First-principles data

compound & system & theory & remark & result \\
\hline
surface reaction SiH₃CH₃* → SiH₂CH₃* + H* on nickel-terminated δ-Ni₂Si(100) (axes b < a < c) precovered with 13.4 silicon atoms/nm² & 1.05 nm² of surface per periodic cell & optB88-vdW//rev-vdW-DF2 & not checked against measurements; the surface itself rearranges & reaction energy for separately adsorbed reactants and products -1.17 eV \\
OC(O)CC(O)O* fragmentation step giving CC(O)O* + CO₂* on an Pt(111) slab & - & RPBE//rev-vdW-DF2 & not checked against measurements & reaction energy for separately adsorbed reactants and products -1.36 eV \\
reaction Ta(NH2)Cp(CO)2* → Ta(NH2)Cp(CO)* + CO* on N-terminated ε-TaN(10-11) & - & RPBE//rev-vdW-DF2 & this method puts whole depositions too far uphill & reaction energy for separately adsorbed reactants and products -0.52 eV \\
the reaction cyclo[C(O)CCH2CHCHCHCHCH]* → cyclo[C(O)CCH2CHCHCCHCH]* + H* on Rh(100) & - & r²SCAN+rVV10//rev-vdW-DF2 & not checked against measurements & reaction energy for separately adsorbed reactants and products -0.25 eV \\
decomposition of chemisorbed or physisorbed SiI₄ to surface-bound SiI₃ and I on Co/Si-terminated CoSi₂(110) & - & optB88-vdW//rev-vdW-DF2 & not checked against measurements & reaction energy for separately adsorbed reactants and products -1.40 eV \\
the reaction SiClI2* → SiI2* + Cl* on Ni/Si-terminated NiSi(010) (axes b < a < c) & - & r²SCAN+rVV10//rev-vdW-DF2 & not checked against measurements & reaction energy for separately adsorbed reactants and products -0.97 eV \\
AlH(CH₃)₂* + CuCl* -> AlH(CH₃)₂Cl* + Cu* on Al/Cu-terminated η2 CuAl (001) (lattice parameters b < c < a) & - & RPBE//rev-vdW-DF2 & this method puts whole depositions too far uphill & reaction energy for separately adsorbed reactants and products 0.09 eV \\
AlH(CH₃)₂Cl_ads + Cu_ads → Al(CH₃)₂Cl_ads + CuH_ads on the θ-CuAl₂(101) surface terminated by both Al and Cu & - & r²SCAN+rVV10//rev-vdW-DF2 & this method puts whole depositions too far uphill; a bond is so stretched that an adsorbate may be little more than its pieces & reaction energy for separately adsorbed reactants and products 0.02 eV \\
α-cristobalite SiO₂(101) with a single-silanol surface concentration of 4.9 × 10¹⁴ cm⁻² & reaction O-AlMe2* + MeNH2 → O-AlMe(NHMe)* + CH4 (co-reactant's ligand exchange; following O-H* + AlMe3 → O-AlMe2* + CH4; the grafted Al is bonded to one O and one OH of the surface), calculated in a cell of 1.63 square nanometers & HSE06-D3(BJ)//r²SCAN+rVV10 with a ωB97M-V cluster correction & not checked against measurements & energy change on going from infinitely separated reactants to surface-bound products, before any desorb -0.53 eV \\
amorphous Si₃N₄ surface with 4.3 F/nm² and 4.3 NH/nm² & etch step (*N)2(*NH)SiF + HF(g) + H2O(g) → (*N)(*NH)SiF2 + *NH + H2O(g) (HF breaking the Si-N back bond (to *N), with H2O as the proton's relay), Si center, neighbors before reaction F (1.59 Å), N (1.69 Å), N (1.80 Å) and N (1.84 Å), scission of the 1.80 Å bond, 1.16 nm² cell & RPBE//r²SCAN+rVV10 & not checked against measurements; its edge-sharing tetrahedra may be unusually reactive; one patch of a glass that a learned potential made; one site of one small amorphous model; the surface is metastable, as it has a lower form & final-state energy relative to the separated reactants (products still adsorbed) 0.10 eV \\
a-MgAl₂O₄ & reaction Mg-O + HF → Mg-F + H-O of one molecule with one Mg-O bond, single typical site, bond length 2.2 Å, first shell of target Mg: 5 O, of leaving O: 2 Al and 2 Mg, angles to the bond at O: 90°, 95°, 106° & rev-vdW-DF2 on r²SCAN+rVV10 geometries & the same calculation in r2SCAN+rVV10 missed its lab check on reaction energies; a learned potential made the glass; other bonds change too; the search is unsure in glasses with a metal; the molecule falls apart with no barrier & E(product) − E(empty glass) − E(free molecule) -0.56 eV \\
elementary step SiBr₃Cl* → SiBr₃* + Cl* on Si-terminated MoSi₂(101̄1) (hexagonal phase) & - & RPBE//rev-vdW-DF2 & not checked against measurements; the surface itself rearranges & reaction energy for separately adsorbed reactants and products -0.21 eV \\
a-LaAlO₃ & reaction Al-O + H2O → Al-OH + H-O of one molecule with one Al-O bond, one typical bond, r(Al–O) = 1.78 Å, CN(attacked Al) = 4 O, CN(leaving O) = 2 Al + 1 La, θ at O = 114°, 122° relative to the bond & rev-vdW-DF2 on r²SCAN+rVV10 geometries & the same calculation in r2SCAN+rVV10 missed its lab check on reaction energies; a learned potential made the glass; other bonds change too; the search is unsure in glasses with a metal & E(product) − E(empty glass) − E(free molecule) 0.08 eV \\
the reaction AlH(CH3)2F* → AlH(CH3)2* + F* on Al/Ru-terminated RuAl(110) & - & rev-vdW-DF2 & this method puts whole depositions too far uphill & reaction energy for separately adsorbed reactants and products -0.01 eV \\
reaction Ru(Me-amd)(CO)* → Ru(CO)* + Me-amd* on Ru(10-15) precovered with 11.8 O per nm² & 1.35 nm² cell, Me-amd: N,N'-dimethylacetamidinate & RPBE//rev-vdW-DF2 & this method puts whole depositions too far uphill; the layer rearranges into a higher form than its reference, and a lower one may exist; the search may have missed a lower arrangement of the layer & reaction energy for separately adsorbed reactants and products -0.57 eV \\
surface decomposition of CHCHCH* to CHCHC* + H* on the Si termination of Mo₅Si₃(110) & - & optB88-vdW//rev-vdW-DF2 & not checked against measurements & reaction energy for separately adsorbed reactants and products 0.23 eV \\
Ge(111) with one H on each top Ge atom & etch step (*Ge)3GeBr + Br2(g) → (*Ge)2GeBr2 + *GeBr (Br2 breaking the Ge-Ge back bond), simulation cell with a 1.25 nm² cross-section parallel to the surface & HSE06-D3(BJ)//r²SCAN+rVV10 & not checked against measurements; a ligand bridges two atoms, which the equation doesn't show; other bonds change too & E(product) − E(separated reactants) 0.28 eV \\
elementary step SiH₂Cl₂* → SiH₂Cl* + Cl* on the Si-terminated (101̄2) surface of NbSi₂ at a preadsorbed Si coverage of 13.7 nm⁻² & 1.53 nm² of surface per periodic cell & rev-vdW-DF2 & not checked against measurements; the surface itself rearranges; the layer has a lower arrangement that the search missed & reaction energy for separately adsorbed reactants and products -0.93 eV \\
W(110) bearing 3.5 terrace Br per nm² & etch step *WBr4 + *Br → WBr5(g) (the W is an adatom, and takes Br from the terrace), simulation cell with a 1.13 nm² cross-section parallel to the surface & RPBE//r²SCAN+rVV10 & not checked against measurements; other bonds change too; the open-shell product is less sure & ΔE_rxn (to separated products) 4.01 eV; desorption energy of the volatile product 3.40 eV \\
surface step Al(N(CH₃)₂)(Cp)* → Al(Cp)* + N(CH₃)₂* on the Al-terminated NiAl(100) surface & - & RPBE//rev-vdW-DF2 & this method puts whole depositions too far uphill; an adsorbate's ring lies on the surface, and has nearly left its metal & reaction energy for separately adsorbed reactants and products -0.01 eV \\
reaction Al(N(CH₃)₂)3* + ZrCl₄* → Al(N(CH₃)₂)3Cl* + ZrCl₃* on Al-terminated D023-ZrAl₃(110) & - & r²SCAN+rVV10//rev-vdW-DF2 & this method puts whole depositions too far uphill & reaction energy for separately adsorbed reactants and products 0.94 eV \\
surface reaction IrO(hfac)(ads) → IrO(ads) + hfac(ads) on Ir(100) & hfac: hexafluoroacetylacetonate & RPBE//rev-vdW-DF2 & this method puts whole depositions too far uphill & reaction energy for separately adsorbed reactants and products -1.46 eV \\
bare wurtzite ZnO(10-10) & etch step (*Cl)2(*O)2(*OH)Zn → the surface without it + ZnCl2(g) (ZnCl2 leaving; once the site has reacted with 2 HCl), 1.34 nm² cell & rev-vdW-DF2//r²SCAN+rVV10 & not checked against measurements & reaction energy ΔE with the products at infinite separation 2.77 eV \\
hydroxylated bixbyite In₂O₃(111) with 3.4 bridging OH nm⁻² & reaction O-H* + SiH2Cl2 → O-SiH2Cl* + HCl (first ligand exchange), calculated in a cell of 1.78 square nanometers & RPBE//r²SCAN+rVV10 & not checked against measurements; other bonds change too & energy of reaction ΔEr (reactants and products both separated) 0.12 eV \\
otherwise bare Si(001) 2×1 surface whose outermost layer is Ge & reaction Ga(C2H5)2* → GaC2H5* + H* + C2H4(g) (β-hydride elimination; the group's β H atom goes to a surface Ge atom that is three or more bonds from its site) at the two atoms of one dimer (Ge-Ga(C2H5)2 and Ge-H), calculated in a cell of 2.36 square nanometers & rev-vdW-DF2//r²SCAN+rVV10 & not checked against measurements; the surface rearranged as it relaxed & reaction energy ΔE with the products at infinite separation 0.61 eV; reaction energy to the adsorbed products, before desorption 0.24 eV; E_des of the gas-phase product 0.37 eV \\
amorphous SiOₓ with x = 1.75 (modelled as Si40O70) & reaction Si-Si + HCl → Si-Cl + H-Si of one molecule with one Si-Si bond, at one 2.38 Å bond picked as typical, with the attacked Si bonded to 3 O and 1 Si, and the leaving Si to 3 O and 1 Si at angles of 107°, 108° and 118° to the bond & rev-vdW-DF2 on r²SCAN+rVV10 geometries & the same calculation in r2SCAN+rVV10 missed its lab check on reaction energies; the glass is a bond-switching model & E(product) − E(empty glass) − E(free molecule) 0.47 eV \\
(2×1)-reconstructed Si(100) carrying one Cl on every dimer atom & etch step (*Si)SiCl3 + *Si-Cl → *Si-*Si + SiCl4(g) (SiCl4 leaving, with a neighbour's Cl; once the site has reacted with 2 Cl2), simulation cell with a 1.18 nm² cross-section parallel to the surface & RPBE//r²SCAN+rVV10 & not checked against measurements; includes the strain of a crowded layer; the atom is taken from another neighbour than the equation's & E_rxn to the separated products, best site found -3.35 eV \\
a-Zr₂Al₂O₇ & reaction Al-O + H2 → Al-H + H-O of one molecule with one Al-O bond, one typical bond, r(Al–O) = 1.83 Å, CN(attacked Al) = 5 O, CN(leaving O) = 2 Al + 1 Zr, θ at O = 105°, 152° relative to the bond & r²SCAN on r²SCAN+rVV10 geometries & the same calculation in r2SCAN+rVV10 missed its lab check on reaction energies; a learned potential made the glass; other bonds change too; the search is unsure in glasses with a metal & E(product) − E(empty glass) − E(free molecule) 1.64 eV \\
surface reaction Ni(CH₃NC(CH₃)NCH₂)(ads) → Ni(ads) + CH₃NC(CH₃)NCH₂(ads) on Ni₂Al₃(101̄1) (Al termination) & - & RPBE//rev-vdW-DF2 & this method puts whole depositions too far uphill & reaction energy for separately adsorbed reactants and products -0.38 eV \\
reaction Hf(CH3O)(MeCp)2(CH3)* → Hf(CH3O)(MeCp)2(CH2)* + H* on Hf/N-terminated HfN(100) & - & r²SCAN+rVV10//rev-vdW-DF2 & this method puts whole depositions too far uphill & reaction energy for separately adsorbed reactants and products -0.13 eV \\
(112̄0) surface of 4H-SiC with H adsorbed on the remaining sites & reaction SiH2Cl* + H* → SiH2* + HCl(g) (elimination from an adsorbed fragment; the group's Cl leaves with the other site's H) at two bonded surface atoms (Si-SiH2Cl and C-H), calculated in a cell of 1.07 square nanometers & RPBE//r²SCAN+rVV10 & not checked against measurements; the reference surface relaxed to a lower form & reaction energy ΔE with the products at infinite separation 2.59 eV; reaction energy to the adsorbed products, before desorption 2.63 eV; E_des of the gas-phase product -0.04 eV \\
hydroxyl-terminated hexagonal La₂O₃(0001) with a surface OH density of 10.0 nm⁻² & reaction O-H* + O-La(C5H5)2* → (O)2La(C5H5)* + CpH (later ligand exchange; following O-H* + LaCp3 → O-La(C5H5)2* + CpH; the grafted La is bonded to one O and two OH of the surface), cell cross-section 1.20 nm² parallel to the surface & rev-vdW-DF2//r²SCAN+rVV10 & not checked against measurements & reaction energy with products at infinite separation 1.49 eV; reaction energy to infinitely separated products (best site among those sampled) 1.39 eV; reaction energy to the adsorbed products, before desorption 0.89 eV; desorption energy of the gas-phase product 0.61 eV \\